First-principles data

We ran one-shot HSE06 on r²SCAN+rVV10 orbitals and geometries on an M-phase (P21/c) HfO₂ (001) film with 6 layers of metal ions and vacuum on both sides (2×1 supercell, non-passivated, 1 Nb_Hf and 1 N_O in each 53 Å² cell, dopants placed in the second cation layer) (remark: not checked against measurements) and found that its solution energy (taking up monoclinic NbON and giving off monoclinic HfO2) is 0.472 eV per Nb.
We ran ωB97M-V//ωB97X-D3(BJ) on gaseous Sn(OEt)4 (name: tetraethoxotin) and found that its change in the cation's energy on relaxing from the neutral's geometry (the cation is rearranged) is -1.41 eV.
When an O atom (neighbours Ga at 1.83 Å (which has 4 O), Ga at 1.87 Å (4 O), Zn at 1.93 Å (3 O); 2.88 Å from the defect) at an O vacancy holding two H (charge 0; as two H on metals; the missing O was bonded to 2 Ga and 1 Zn; nearest metals Ga at 1.8 Å, Ga at 2.1 Å, Zn at 2.1 Å, Ga at 3.5 Å and Zn at 3.7 Å) in amorphous Ga-Zn oxide (Ga:Zn = 1:1) is calculated with HSE06 ΔSCF on r²SCAN geometries (remark: not checked against measurements; a learned potential made the glass), the core-level O 1s binding-energy shift (relative to its element's mean in the defect-free film) is 0.47 eV.
We ran r2SCAN meta-GGA on cleavage on the (111) plane of TiO2 (P42/mnm) (rutile-type structure, a corrugated cut whose sides interlock by 0.24 Å, with O outermost on both sides) (remark: this cut was chosen for its relaxed work, and a flat one may break fewer bonds) and found that its traction (at a rigid opening of 0.15 Å) is 23.9 GPa, its traction (at a rigid opening of 0.3 Å) is 35.7 GPa, its traction (at a rigid opening of 0.45 Å) is 40.1 GPa, its traction (at a rigid opening of 0.52 Å) is 40.4 GPa, its traction (at a rigid opening of 0.6 Å) is 40.1 GPa and its traction (at a rigid opening of 0.8 Å) is 36.9 GPa.
We ran rev-vdW-DF2//r²SCAN+rVV10 on the reaction GeH3C4H9(g) → GeH2C4H9* + H* (dissociative adsorption; GeH2C4H9 goes to the Si adatom and H to the Si rest atom) at an adatom and the nearest rest atom (bare Si and bare Si) on clean Si(111)-(2×2) with adatoms (1.54 nm² surface cell) (remark: r2SCAN+rVV10 missed its lab check on barriers; a barrierless path may exist; a lower path may exist) and found that its activation barrier (from the adsorbed state) is 0.72 eV, its transition-state energy (relative to the separated reactants) is 0.19 eV, its reverse barrier is 2.20 eV and its overall barrier (largest rise from any state to a later one) is 0.72 eV.
We ran HSE06 ΔSCF on r²SCAN geometries on an In atom (with a share of the trapped electrons; neighbours O at 2.05, 2.09 and 2.23 Å; nearest metal Ga at 2.62 Å; 2.1 Å from the defect) at an O vacancy holding one H (charge -1; as H on metal; the missing O was bonded to 2 In, 1 Ga and 1 Zn; nearest metals Ga at 2.1 Å, In at 2.1 Å, Zn at 2.5 Å, In at 2.5 Å and In at 3.6 Å) in a-In–Ga–Zn–O with cation ratio In:Ga:Zn = 3:2:1 (remark: not checked against measurements; a learned potential made the glass; metals trap two of the electrons, and in HSE06 such forms are almost never as stable as charge +1; includes a lasting rearrangement of the glass; without the cell's charged background, about 0.2 eV higher per unit of positive charge) and found that its core-level In 3d binding-energy shift (relative to its element's mean in the defect-free film) is -0.16 eV.
We ran ωB97M-V//r²SCAN+rVV10 with a CCSD(T) cluster correction on the reaction SiH4(g) + H* → SiH3* + H2(g) (exchange with a surface group; the molecule's Si atom gives one of its own H atoms to the leaving group, and takes the surface's) at a surface Si atom on 4H-SiC(0001) covered with H (0.98 nm² surface cell) (remark: not checked against measurements) and found that its activation barrier (from the adsorbed state) is 2.57 eV, its transition-state energy (relative to the separated reactants) is 2.40 eV and its overall barrier (largest rise from any state to a later one, desorption included) is 2.57 eV.
We ran HSE06 hybrid DFT on the Ti(Zr)-Mg(Zr) complex in monoclinic zirconium oxide (P2₁/c) (charge -1, spin 1/2, about C1 symmetry, nucleus: Ti with 7 O at 1.78 to 2.51 Å, part of the defect, 4.22 Å from the atom with the most spin) (remark: not checked against measurements; this charge is never the stable one) and found that its quadrupole coupling eQVzz/h of ⁴⁷Ti is 21.1 MHz and its field-gradient asymmetry η is 0.86.
We ran r²SCAN-D4/SMD//B3LYP-D4 with no outer waters on the aqueous conversion of [Co(C3H3O4)(H2O)5]²⁺ (octahedral, singlet, ligand bound by 1 carboxyl O, protonated at carboxyl O) to [Co(C3H4O4)(OH)(H2O)4]²⁺ (octahedral, quintet, ligand bound by 1 carboxyl O, protonated at carboxyl O ×2) (balanced by liquid water; ligand, in any protonation state: malonate) (remark: not checked against measurements) and found that its standard Gibbs energy change at 25 °C is 34.7 kJ/mol.
We ran rev-vdW-DF2 on the reaction SiCl3OCH(CH2N(CH3)2)(CH3)* → SiCl2OCH(CH2N(CH3)2)(CH3)* + Cl* on Ni/Si-terminated NiSi(010) (axes b < a < c) (remark: not checked against measurements; the surface itself rearranges) and found that its reaction energy (each species adsorbed separately) is -1.37 eV.
We ran HSE06 + a hydrogenic model with r²SCAN's band mass on Cd on Li's site in ferroelectric LiTaO3 (R3c) (remark: not converged with the cell's size; the host's gap is unsure; this method missed its lab check) and found that its transition level above valence band (+1/0) is 5.41 eV and its transition level below conduction band (+1/0) is 0.02 eV.
We ran HSE06 hybrid DFT on O vacancy near the amorphous Al₂O₃/amorphous SiO₂ interface (5.2 Å into the amorphous Al2O3 from interface 1, total charge 0, reaction: among the atoms of the O vacancy + H2, a step that breaks Al-O, Al-H, Al-H, Al-O, Al-H and Al-O and forms Al-O, Al-O, Al-O and Al-H) (remark: one path at one site in one model; not checked against measurements) and found that its energy of the initial state relative to the neutral site alone and H2 in the gas is -1.27 eV.
We ran DD-PBE0 on HSE06 geometries on the Y(Zr)-P(Si) complex in tetragonal zirconium orthosilicate (ZrSiO₄) (I4₁/amd) (charge +1, spin 1/2, about Cs symmetry, nucleus: O with 1 Si at 1.69 Å, 1 Zr at 2.28 Å and 1 Y at 2.50 Å, with the most spin) and found that its isotropic ¹⁷O hyperfine coupling a is -46.2 MHz, its axial ¹⁷O hyperfine coupling b (A∥ = a + 2b) is -115 MHz, its quadrupole coupling eQVzz/h of ¹⁷O is -12.8 MHz and its net spin on the atom (in its Voronoi cell) is 0.756 electrons.
When the reaction Ni(CH2CHCH2)2* → Ni(CH2CHCH2)(CH2CCH2)* + H* on Ni-terminated δ-Ni2Si(100) (axes b < a < c) precovered with 8.6 SiCl per nm² (1.05 nm² cell) is calculated with harmonic transition-state theory on r²SCAN+rVV10//rev-vdW-DF2 (remark: the same calculation in rev-vdW-DF2 missed its lab check on clean surfaces' barriers; the layer has a lower arrangement that the search missed; the surface itself rearranges; the layer rearranges into a higher form than its reference, and a lower one may exist; the barrier may be too low, as DFT didn't follow the whole path), the log10 of the forward rate constant in s⁻¹ (200 °C) is -42.0, the log10 of the forward rate constant in s⁻¹ (300 °C) is -32.8, the log10 of the forward rate constant in s⁻¹ (400 °C) is -26.4 and the log10 of the reaction probability per collision from the gas (300 °C, if the layer doesn't block it) is -45.2.
When the HCl-assisted H₂O₂ oxidation of the Si-Si bond of the Si model cluster SiHF₂-SiH₃ in aqueous solution (3 additional explicit water molecules, 1 M preassociated etchant, stepwise oxidation) is calculated with ωB97M-V/SMD//B3LYP-D4 (remark: this method missed its lab check; in ωB97M-V/SMD it lies below a neighboring minimum, so is no barrier from that side), the Gibbs energy of the first transition state relative to the separated reactants (Si-O forms and H transfer, 25 °C) is 44.5 kJ/mol.
We ran r²SCAN-D4//ωB97X-D3(BJ) on the gas-phase dissociative electron attachment e⁻ + SbH(iPr)2 → Sb(iPr)2⁻ + H (remark: not checked against measurements) and found that its thermochemical threshold energy at 0 K is 1.73 eV.